{"compound": "the gas-phase protolysis TiBr4 + (CH3)3CNH2 → Ti((CH3)3CNH)Br3 + HBr", "method": "ωB97X-D3(BJ)", "first reactant's reacting Ti–Br bond length [Å]": 2.30, "Mayer bond index for the Ti-Br bond that reacts in the first reactant": 1.24, "Hirshfeld charge of Ti in the first reactant [e]": 0.30, "d(H–N) of the reacting bond in the second reactant [Å]": 1.02, "Mayer bond index for the H-N bond that reacts in the second reactant": 0.99}
{"compound": "niobium tin carbide MAX phase", "space_group": "P6₃/mmc", "system": "(101̄0) single crystal, transport along [1̄21̄0], fully diffuse surface scattering (p = 0)", "method": "r2SCAN + a Boltzmann size-effect model", "remark": "not checked against measurements; its bulk resistivity comes from a calculation that missed its lab check", "thin-film resistivity at 295 K and 5 nm thickness [micro-ohm cm]": 24.6, "thin-film resistivity at 295 K and 10 nm thickness [micro-ohm cm]": 19.2, "thin-film resistivity at 295 K and 20 nm thickness [micro-ohm cm]": 16.5}
{"compound": "indium gallium zinc oxide", "space_group": "P2/m", "system": "vanadium substituting for Ga, cation-ordered structure, total magnetic moment 0 μB for q = +2 and 1 μB for q = +1", "method": "DFT-r2SCAN", "remark": "from an extrapolated curve; such barriers missed their lab check, and real ones can be far lower", "height of the crossing point above the initial-state minimum in the configuration coordinate diagram, electron capture at q = +2 [eV]": 0.02, "Marcus barrier for electron capture in charge state +2 [eV]": 0.02, "activation barrier for capture of a hole at charge +1, Marcus model [eV]": 0.00}
{"compound": "amorphous Si3N4 with 4.3 NH2 and 4.3 NH per nm²", "system": "reaction N-H* + Hf(NMe2)4 → N-Hf(NMe2)3* + HNMe2 (Hf(NMe2)4 = tetrakis(dimethylamido)hafnium) at a full inhibitor layer of 2,2,6,6-tetramethyl-3,5-heptanedione (enol) (bound by Hthd + NH2* → C11H19O2* + NH3; 1.7 per nm²), less one molecule per cell,, 1.16 nm² cell", "method": "rev-vdW-DF2//r2SCAN+rVV10", "remark": "not checked against measurements; its edge-sharing tetrahedra may be unusually reactive; one patch of a glass that a learned potential made; the reference layer relaxed to a lower form; the slab has a lower form", "ETS relative to the separated reactants [eV]": 0.28, "activation barrier from the adsorbed state [eV]": 1.21, "ΔETS, inhibited minus uninhibited surface, each at its best site [eV]": 0.91, "ΔE, separated reactants → adsorbed products [eV]": -0.58, "overall energy change of reaction from isolated reactants to isolated products [eV]": -0.21}